{"formula": "Ba2ZnInN", "sg": "No. 11", "xc": "r2SCAN+rVV10", "mean ε2 over 800–2500 nm (interband only, no Drude term)": 15}
{"formula": "YTi2Ir3", "sg": "No. 123", "xc": "r2SCAN", "mean ε2 over 800–2500 nm (interband only, no Drude term)": 35}
{"formula": "Hf3Ga3Al2", "sg": "No. 63", "xc": "r2SCAN", "mean ε2 over 800–2500 nm (interband only, no Drude term)": 38}
{"formula": "Fe6Ga2C", "sg": "No. 123", "xc": "r2SCAN", "mean ε2 over 800–2500 nm (interband only, no Drude term)": 37}
{"formula": "ScTi2Co2", "sg": "No. 127", "xc": "r2SCAN", "mean ε2 over 800–2500 nm (interband only, no Drude term)": 39}
{"formula": "MgIrSi2", "sg": "No. 63", "xc": "r2SCAN", "mean ε2 over 800–2500 nm (interband only, no Drude term)": 20}
{"formula": "MgPd4Sb2", "sg": "P4/mmm", "xc": "r2SCAN", "mean ε2 over 800–2500 nm (interband only, no Drude term)": 13}
{"formula": "SrW4O12", "sg": "No. 229", "xc": "r2SCAN+U", "mean ε2 over 800–2500 nm (interband only, no Drude term)": 1.1}
{"formula": "Au6Zn5", "sg": "No. 71", "xc": "r2SCAN", "mean ε2 over 800–2500 nm (interband only, no Drude term)": 43}
{"formula": "Y6Al2CO", "sg": "No. 225", "xc": "r2SCAN", "mean ε2 over 800–2500 nm (interband only, no Drude term)": 8.6}
{"formula": "Sc4MgIr2Cu", "sg": "R-3m", "xc": "r2SCAN", "mean ε2 over 800–2500 nm (interband only, no Drude term)": 29}
{"formula": "La2HfZrPt2", "sg": "No. 72", "xc": "r2SCAN", "mean ε2 over 800–2500 nm (interband only, no Drude term)": 18}
{"formula": "Ag4Au3In", "sg": "No. 12", "xc": "r2SCAN", "mean ε2 over 800–2500 nm (interband only, no Drude term)": 30}
{"formula": "La2Au3Al4Sb", "sg": "P-4m2", "xc": "r2SCAN", "mean ε2 over 800–2500 nm (interband only, no Drude term)": 31}
{"formula": "LaZr2Ga2", "sg": "No. 139", "xc": "r2SCAN", "mean ε2 over 800–2500 nm (interband only, no Drude term)": 24}
{"formula": "MgNiRh2", "sg": "No. 119", "xc": "r2SCAN", "mean ε2 over 800–2500 nm (interband only, no Drude term)": 65}